Crystal, Space group, Method, Remark, Enthalpy of formation [eV atom⁻¹]
monoclinic Sn2Hg3Se2Te3, C2/m, revTPSS, doubtful: it includes the strain energy of another functional's geometry, -0.19